DFT results

When Sr<sub>3</sub>TeO<sub>6</sub> (space group R-3) is calculated with r²SCAN, the Te–O nearest-neighbor distance is 1.93 Å and the Sr–O nearest-neighbor distance is 2.42 Å.
We ran r²SCAN on MgCoPt2 (space group P4/mmm) and found that its Co–Pt nearest-neighbor distance is 2.63 Å and its Mg–Pt nearest-neighbor distance is 2.77 Å.
When Cs<sub>2</sub>Nb<sub>3</sub>O<sub>5</sub>Cl<sub>7</sub> (space group C2/c) is calculated with r2SCAN+rVV10, the Nb–O nearest-neighbor distance is 1.79 Å, the Nb–Cl nearest-neighbor distance is 2.40 Å and the Cs–Cl nearest-neighbor distance is 3.34 Å.
When CaAu4ZnIn2 (space group R-3m) is calculated with r²SCAN, the Au–In nearest-neighbor distance is 2.73 Å, the Au–Zn nearest-neighbor distance is 2.76 Å and the Ca–Au nearest-neighbor distance is 3.14 Å.
When LaAu<sub>2</sub>GaAl<sub>4</sub> (space group P4/nmm) is calculated with r²SCAN, the Au–Ga nearest-neighbor distance is 2.54 Å, the Au–Al nearest-neighbor distance is 2.57 Å and the La–Ga nearest-neighbor distance is 3.30 Å.
When Au<sub>4</sub>InSn<sub>2</sub>Sb (space group I4/mmm) is calculated with r²SCAN, the Au–In nearest-neighbor distance is 2.79 Å, the Au–Sn nearest-neighbor distance is 2.84 Å and the Au–Sb nearest-neighbor distance is 2.85 Å.
We ran r²SCAN on Al<sub>7</sub>Au<sub>3</sub>Nd (space group R-3c, #167) and found that its Au–Al nearest-neighbor distance is 2.58 Å and its Nd–Au nearest-neighbor distance is 3.26 Å.
When Rb<sub>6</sub>U<sub>2</sub>Mo<sub>4</sub>O<sub>21</sub> (space group P-1) is calculated with r²SCAN, the Mo–O nearest-neighbor distance is 1.73 Å, the U–O nearest-neighbor distance is 1.81 Å and the Rb–O nearest-neighbor distance is 2.77 Å.